First-principles data

Task: estimate the PET-MAD-S 1.6 (machine-learned potential) result for PdNiGeSi (Pmn21).
Answer: volume per atom 14.1 Å³ per atom